Simulation summary

| Compound | Space group | System | Functional | Remark | Result |
|---|---|---|---|---|---|
| substitutional Sn at a top-layer Al site of the Al/Ir-terminated IrAl(110) surface | - | - | r²SCAN+rVV10 on rescaled rev-vdW-DF2 geometries | the same calculation in rev-vdW-DF2 missed its lab check on pure metals | substitution energy (Sn taken from solid α-Sn, Al returned to solid Al) 0.22 eV; segregation energy (from the like site 4.4 Å deep, negative if this site is favored) -2.82 eV |
| HfO2 | Pca21 | vacancy of Hf next to interstitial H, charge -3, C1 symmetry, local vibrational mode: the 2nd highest of 2, a bend or wag of H across its bond to O | r²SCAN | - | harmonic wavenumber 859 cm-1; harmonic wavenumber (¹⁸O in place of ¹⁶O at an O 0.97 Å from the defect's H) 853 cm-1 |
| gaseous ScH3⁻ | - | doublet, anion of: scandium trihydride | ωB97X-D3(BJ) | - | zero-point energy 0.298 eV |
| isolated neutral Sc–Cu atom pair | - | ΔE = E$_{pair}$ − ΣE_atom, lowest electronic state identified | scalar-relativistic MP2 | not checked against measurements | interaction energy (2 Å apart) -0.661 eV; interaction energy (2.2 Å apart) -1.273 eV |
| reactant complex of the gas-phase oxidative addition Ir(acac) + NH3 → IrH(acac)(NH2) | - | singlet; acac: acetylacetonate | ωB97X-D3(BJ) | - | N-H distance (bond that the reaction breaks) 1.02 Å; N-H Mayer bond order (bond that the reaction breaks) 0.96; Ir-N distance (bond that the reaction forms) 2.10 Å; Ir-N Mayer bond order (bond that the reaction forms) 0.56; Ir-H distance (bond that the reaction forms) 2.56 Å; Ir-H Mayer bond order (bond that the reaction forms) 0.00 |
| isolated neutral Zn–Sb atom pair | - | ΔE = E$_{pair}$ − ΣE_atom, lowest electronic state identified | scalar-relativistic r²SCAN | not checked against measurements | interaction energy (0.3 Å apart) 9372.0 eV; interaction energy (0.35 Å apart) 6290.6 eV; interaction energy (0.4 Å apart) 4423.5 eV; interaction energy (0.45 Å apart) 3151.5 eV; interaction energy (0.5 Å apart) 2242.0 eV; interaction energy (0.6 Å apart) 1215.7 eV |
| gas-phase reaction In(OMe) → In + OMe | - | - | a collision-limit estimate on PBE0-D3(BJ) | not checked against measurements; spin-orbit coupling is treated only roughly | log10 of an upper bound on the high-pressure rate constant in s⁻¹ (200 °C) -19.3; log10 of an upper bound on the high-pressure rate constant in s⁻¹ (300 °C) -13.2; log10 of an upper bound on the high-pressure rate constant in s⁻¹ (400 °C) -8.9 |
| amorphous InGaZnO$_4$ (a-InGaZnO$_4$) | - | O atom (neighbours Ga at 1.89 Å (which has 5 O), Zn at 2.11 Å (5 O), In at 2.14 Å (5 O), In at 2.29 Å (5 O); 2.58 Å from the defect) at an O vacancy holding one H (charge +1; as H on metal; the missing O was bonded to 3 In and 1 Zn; nearest metals Zn at 1.8 Å, In at 2.2 Å, In at 2.3 Å, In at 2.5 Å and Zn at 3.0 Å) | LAK ΔSCF on r²SCAN geometries | not checked against measurements; a learned potential made the glass; without the cell's charged background, about 0.2 eV higher per unit of positive charge | core-level O 1s binding-energy shift (relative to its element's mean in the defect-free film) 0.25 eV |
| amorphous SiO2 with 4.1 OH per nm² | - | reaction O-[C4H12NSi]* + Hf(NMe2)4 → O-Hf(NMe2)3* + [C4H12NSi]NMe2 (Hf(NMe2)4 = tetrakis(dimethylamido)hafnium) at a full inhibitor layer of bis(dimethylamino)dimethylsilane (bound by SiMe2(NMe2)2 + H* → SiC4H12N* + C2H7N; 2.1 per nm²), 1.45 nm² cell | optB88-vdW//r²SCAN+rVV10 | not checked against measurements; one patch of a glass that a learned potential made; the slab has a lower form | transition-state energy (relative to the separated reactants) 1.00 eV; activation barrier (from the adsorbed state) 1.99 eV; reaction energy (from the separated reactants to the adsorbed products) -0.23 eV; reaction energy (from the separated reactants to the separated products) -0.38 eV |
| 4H-SiC(0001), with one H on each top Si atom, after replacing 12.2 H per nm² by F | - | removal of one surface atom as SiF(g), 0.98 nm² cell | RPBE//r²SCAN+rVV10 | not checked against measurements; a rebuilt layer, which a real surface needn't reach; an upper bound; on the hexagonally stacked one of this polytype's two terraces | removal energy (at the easiest site found, with any ligands taken from the surface) 8.35 eV |
| CH2NCH2 adsorbed on Ni-terminated δ-Ni2Si(100) (axes b < a < c) | - | - | rev-vdW-DF2 | - | net Bader charge on the adsorbate -0.35 e; work function change on adsorption (one adsorbate per 1.05 nm²) -0.34 eV; highest harmonic wavenumber of the adsorbate 3033 cm-1 |
| the gas-phase reaction B(OH)2 → B(OH) + OH | - | - | PBE0-D3(BJ) | not checked against measurements | bond dissociation enthalpy at 298 K 430.1 kJ/mol; reaction entropy at 298 K and 1 bar 149 J/(mol K) |
| Mo$_5$Si$_3$ | #140 | randomly placed Si atoms on Mo sites, defect-to-lattice-site ratio 6.2:100, corresponding to 10% of the molybdenum positions | PBEsol | - | root-mean-square displacement of the atoms from their lattice sites 0.14 Å; largest principal strain against the perfect crystal at equal volume (in any cell, uncertain by up to 2 points) 0.5 % |
| N_O near the a-Al$_2$O$_3$/bixbyite In$_2$O$_3$(001) interface | - | in bixbyite In$_2$O$_3$, 2.5 Å from interface 1 | r²SCAN | one site in one model; a metastable level in HSE06; the same calculation in HSE06 missed its lab check | transition level above valence band of bixbyite In2O3 (+3/+2) 0.84 eV; transition level above valence band of bixbyite In2O3 (+2/+1) 0.93 eV; transition level above valence band of bixbyite In2O3 (+1/0) 0.42 eV |
| MoN | #62 | point defect Cu$_{Mo}$ | RPBE on r²SCAN geometries | not checked against measurements; the perfect host can distort, which makes this less sure | solution energy (against bulk Cu and bulk Mo) 1.86 eV |
| clean W(110) | - | C atom (in C8H23N4Ti; bonded to 2 H and N, and to 3 W of the surface; one of 2 alike) of reacted Ti(NMe2)4 (split into C8H23N4Ti (on W) and H (on W)), adsorbed at an areal density of 0.88/nm² | r²SCAN on r²SCAN+rVV10 geometries | other products may be lower | Bader charge of C (ground state) -0.12 e; Bader charge of C (with the core hole, counting its charge) -0.91 e; adsorbate's gain of Bader electrons with the core hole (which overstates the charge transfer) 0.76; range of the initial-state C 1s shifts over the like atoms (highest less lowest) 0.05 eV |
| amorphous Al$_2$O$_3$ with 7.2 × 10¹⁴ F atoms/cm² | - | reaction MoF6 → MoF5* + F*, 1.11 nm² surface unit cell | rev-vdW-DF2//r²SCAN+rVV10 | r2SCAN+rVV10 missed its lab check on barriers; one patch of a glass that a learned potential made; the slab has a lower form | transition-state energy (relative to the separated reactants) -1.61 eV |
| the aqueous cleavage of the Si-N bond of Si(SiH3)(NH2)2-NHSiH3 (a cluster model of silicon-rich nitride) by HF2⁻ | - | 3 further explicit waters, etchant at 1 mol/L, associative path | PBE0-D3(BJ)/SMD//B3LYP-D4 | this method missed its lab check; the change with temperature is unreliable; probably overstates the barrier, as another protonated group would leave first; ωB97M-V's Si-N barriers are far below those from measured etch rates | log10 of the Eyring rate per bond in s⁻¹ (80 °C, 1 mol/L of etchant) 1.7 |
| the gas-phase ion-pair formation e⁻ + SiClBr2I → SiBr2I⁺ + Cl⁻ + e⁻ | - | - | r²SCAN-D4//ωB97X-D3(BJ) | not checked against measurements | thermochemical threshold energy at 0 K 8.27 eV |
| SmScO$_3$ with the perovskite structure | - | Pnma (No. 62), unstressed, pseudo-cubic axes ordered a ≤ b ≤ c | PBEsol | not checked against measurements | mean bond angle at the anions that join octahedra 143.0 degrees; largest deviation of a cell angle from 90° 2.7 degrees |
| near-interface H interstitial in Si$_4$O$_5$N$_2$/Si(001) | - | 1.9 Å into the amorphous Si4O5N2 from interface 2, bonded to 1 N at charge +1, bonded to 1 Si at charge -1, Fermi level at the VBM of Si, against H2 molecules | HSE06 | one site in one model; not checked against measurements | formation energy (charge +1) -0.26 eV; formation energy (charge 0) 1.20 eV |
| Dy₂O₃ | Ia-3 | substitutional carbon impurity at the dysprosium site, 24d Wyckoff site with 6 oxygen neighbors, average site–O distance 2.28 Å | DD-RSH-CAM | a further charge may be stable; this method missed its lab check | highest stable charge 1 e; lowest stable charge -3 e |
| (010) face of orthorhombic NiSi (Pnma, b shortest), initially bare, with chlorine adsorbed at an areal density of 14.2 atoms nm⁻² | - | reaction Cl(g) → Cl(surface), surface unit cell of 1.13 nm² | RPBE//r²SCAN+rVV10 | not checked against measurements; a rebuilt layer, which a real surface needn't reach; the starting surface has a lower form | mean reaction energy (from zero up to this coverage) -2.62 eV |
| gaseous NbMe3⁻ | - | quartet, anion of: trimethylniobium | PBE0-D3(BJ)//ωB97X-D3(BJ) | the doublet is spin-contaminated, so the true gap may differ much | electronic energy of the doublet relative to the quartet 0.41 eV |
| CuAl$_2$ | #140 | free-standing 1.84 nm thick (110) film, atomic layers: 17, termination: Al on both faces, as-cut spacing to next Al layer: 1.35 Å, adsorbate: ordered N on top face, coverage: 4.9 atoms/nm², temperature: 300 K, transport direction: [1$\bar{1}$$\bar{1}$] | r²SCAN | not checked against measurements | ballistic conductance per width (Fermi level shifted by -0.2 eV) 13.3 G₀/nm; ballistic conductance per width (Fermi level shifted by -0.1 eV) 12.6 G₀/nm; ballistic conductance per width (Fermi level shifted by +0.1 eV) 13.1 G₀/nm; ballistic conductance per width (Fermi level shifted by +0.2 eV) 12.8 G₀/nm |
| SiH$_3$SiH(a) → SiH$_3$(a) + SiH(a) on the (110) face of CsCl-prototype RuSi terminated by both Ru and Si | - | - | rev-vdW-DF2 | not checked against measurements; a bond is so stretched that an adsorbate may be little more than its pieces | reaction energy (each species adsorbed separately) 0.12 eV |
| TaN | #225 | under (001)[110] shear, all other stress components relaxed | RPBE | in r2SCAN the structure is unstable, or nearly so, even before it's strained | true shear stress (at 35% shear strain) 21.4 GPa; true shear stress (at 38.5% shear strain) 23.1 GPa; true shear stress (at 40.2% shear strain) 23.1 GPa; true shear stress (at 42% shear strain) 20.7 GPa |
| Mo–Cl bond scission in MoCl* to give Mo* and Cl* on Si-terminated hexagonal MoSi$_2$(10$\bar{1}$1) | - | - | RPBE//rev-vdW-DF2 | this method puts whole depositions too far uphill | reaction energy (each species adsorbed separately) 1.01 eV |
| isolated neutral Ni–Ba atom pair | - | most stable electronic state found | scalar-relativistic r²SCAN | - | energy of the next electron configuration found above the lowest (0.9 Å apart) 0.97 eV; energy of the next electron configuration found above the lowest (1.1 Å apart) 0.95 eV; energy of the next electron configuration found above the lowest (1.2 Å apart) 0.78 eV; energy of the next electron configuration found above the lowest (1.3 Å apart) 0.66 eV; energy of the next electron configuration found above the lowest (1.4 Å apart) 0.62 eV; energy of the next electron configuration found above the lowest (1.5 Å apart) 0.64 eV |
| the reaction Al(CH3CH(CH2)CH3)3Br* → Al(CH3CH(CH2)CH3)2Br* + CH3CH(CH2)CH3* on Al-terminated Al3Ta(110) | - | - | RPBE//rev-vdW-DF2 | this method puts whole depositions too far uphill | reaction energy (each species adsorbed separately) -0.26 eV |
| gaseous TaH2 | - | name: tantalum dihydride | ωB97M-V//ωB97X-D3(BJ) | a ground state's spin is unsure | Ta 5d share of the orbital emptied by vertical ionization 94 %; root-mean-square radius of the orbital emptied by vertical ionization 1.3 Å |
| transfer of one hydrogen atom from adsorbed MoO(NH$_2$)Cl to the Mo/N-terminated β-Mo$_2$N(001) surface to leave adsorbed MoO(NH)Cl | - | - | r²SCAN+rVV10//rev-vdW-DF2 | the same calculation in rev-vdW-DF2 missed its lab check | activation barrier from the adsorbed reactant 1.58 eV |